Computed values

[r2SCAN+rVV10] NH4BF4 in F-43m: theoretical band gap = 8.02 eV